Crystal	Case	Theory	Remark	Intrinsic-atomic-orbital (IAO) charge of Si (ground state) [e]
SiO2 on Si3N4	Si atom (bonded to 3 N at 1.76 to 2.03 Å; 3.7 Å from the defect's centre; 5.4 Å into the amorphous Si3N4 from the interface) at an N vacancy (charge -3; 5.8 Å into the amorphous Si3N4 from the interface) in a stack	DFT-HSE06	one small model of the interface; atoms move off their sites	0.58